First-principles data

## lanthanum rhodium silicide La3Rh2Si3 in Cmcm, no. 63
DFT-r2SCAN results
wavelength (dip in reflectance): 450 nm
reflectance (dip in reflectance): 43 %